First-principles data

formula & symmetry & case & method & remark & energy of formation [eV] \\
\hline
magnesium gallium germanide (Mg$_2$GaGe) & P2$_1$/m, #11 & neutral V$_{Ge}$ center, supercell size: 32 atoms, reference: pure elements & r²SCAN & - & 1.18 \\
palladium selenide (Pd$_3$Se$_4$) & R$\bar{3}$m, #166 & neutral Se$_{Pd}$ center (next to 6 Se), 28-atom host supercell, Pd-rich regime & rVV10 & - & 1.81 \\
2H-copper gallium oxide & P6$_3$/mmc, #194 & neutral Ga$_{Cu}$ center, supercell size: 32 atoms, reference: pure elements & LDA & doubtful: it includes the strain energy of another functional's geometry & -0.09 \\
nickel zinc arsenide (NiZnAs) & F$\bar{4}$3m, #216 & neutral V$_{As}$ center, supercell size: 24 atoms, reference: pure elements & r²SCAN & - & 2.53 \\
BeCu$_2$GeTe$_4$ & I$\bar{4}$, #82 & neutral Ge$_{i}$ center, supercell size: 40 atoms, reference: pure elements & r²SCAN & - & 2.14 \\
Cr2Pd9Sb & P4/mmm & neutral C interstitial, 24-atom cell, from the pure elements & PET-OMat-S (machine-learned potential) & - & 1.74 \\
neptunium trihydride & P$\bar{3}$m1, #164 & neutral V$_{Np}$ center, 48-atom host supercell, H-rich regime & PBEsol+D3(BJ)-ATM & doubtful: it includes the strain energy of another functional's geometry & 1.27 \\
calcium platinum palladium boride (Ca$_3$Pt$_6$PdB$_2$) & C2/m, #12 & neutral V$_{Ca}$ center (20-fold site), supercell size: 36 atoms, reference: pure elements & HSE06 & doubtful: it includes the strain energy of another functional's geometry & 2.97 \\
intermetallic TaPd$_9$Zn$_2$ & P4/mmm, #123 & neutral V$_{Pd}$ center (site 4 of 4), supercell size: 48 atoms, reference: pure elements & SevenNet-0 (machine-learned potential) & - & 1.44 \\
zinc niobium fluoride (ZnNbF$_6$) & P312, #149 & neutral V$_{F}$ center, supercell size: 24 atoms, reference: pure elements & PBEsol & - & 4.12 \\
niobium tungsten aluminum nitride (NbW$_2$AlN$_4$) & Pm, #6 & neutral V$_{N}$ center (site 2 of 4), supercell size: 32 atoms, reference: pure elements & r2SCAN+SOC & - & 1.60 \\
yttrium zinc selenide (Y$_4$ZnSe$_3$) & I4/mmm, #139 & neutral V$_{Y}$ center (next to 5 Se and 1 Zn), supercell size: 32 atoms, reference: pure elements & SCAN+rVV10 & doubtful: it includes the strain energy of another functional's geometry & 2.37 \\
GeSi$_3$C & R$\bar{3}$m, #166 & neutral C$_{Ge}$ center, supercell size: 40 atoms, reference: pure elements & PET-OMAD-S (machine-learned potential) & - & 3.69 \\
ordered LaP$_{0.2}$Sb$_{0.8}$ & I4/mmm, #139 & neutral V$_{Sb}$ center (site 2 of 2), supercell size: 30 atoms, reference: pure elements & SevenNet-l3i5 (machine-learned potential) & - & 2.67 \\
Ge$_6$TeSe$_5$ & Cm, #8 & neutral V$_{Se}$ center (site 3 of 3), supercell size: 36 atoms, reference: pure elements & r²SCAN & - & 2.38 \\
Hf4TaC3N2 & Cm & neutral Hf vacancy (site 2 of 4), 30-atom cell, from the pure elements & r2SCAN+D3(BJ)-ATM & - & 5.38 \\
intermetallic Y$_2$Ni$_3$Cu & P6$_3$/mmc, #194 & neutral Cu$_{Y}$ center, supercell size: 36 atoms, reference: pure elements & PET-OMat-S (machine-learned potential) & - & 0.33 \\
TeAs$_2$ & P$\bar{3}$m1, #164 & neutral V$_{Te}$ center (3-fold site), 63-atom host supercell, Te-rich regime & rev-vdW-DF2 & doubtful: it includes the strain energy of another functional's geometry & 1.50 \\
intermetallic Ni$_8$Cu$_3$ & C2/m, #12 & neutral Cu$_{Ni}$ center (next to 2 Cu and 10 Ni), 33-atom host supercell, Ni-rich regime & PBEsol & - & -0.06 \\
CoNiCu2 & P3m1 & neutral Co vacancy, 36-atom cell, from the pure elements & r2SCAN+rVV10 & doubtful: it includes the strain energy of another functional's geometry & 1.71 \\
Au12In3Bi & Amm2 & neutral Au vacancy (site 4 of 7), 32-atom cell, from the pure elements & SCAN+rVV10 & doubtful: it includes the strain energy of another functional's geometry & 0.30 \\
Ge$_3$C$_2$ & I$\bar{4}$m2, #119 & neutral V$_{C}$ center (site 1 of 2), 50-atom host supercell, Ge-rich regime & HSE06 & doubtful: it includes the strain energy of another functional's geometry & 3.57 \\
sodium niobium sulfide (NaNbS$_6$) & Cc, #9 & neutral He$_{i}$ center, supercell size: 32 atoms, reference: pure elements & PET-OMat-S (machine-learned potential) & - & 0.17 \\
sodium aluminum arsenide (Na$_3$AlAs$_2$) & Ibam, #72 & neutral V$_{Al}$ center, supercell size: 48 atoms, reference: pure elements & PBEsol & doubtful & 3.57 \\